Simulation summary

crystal; symmetry; theory; mean atomic volume [Å³ per atom]
intermetallic YMo5; P4/mmm; GGA-PBEsol; 17
AgMnInTe3; P1; PET-OMat-S (machine-learned potential); 34
intermetallic V3WRu2; P4/mmm; GGA-PBEsol; 13
ordered Sn0.2Si0.8; C2/m; GGA-PBEsol; 23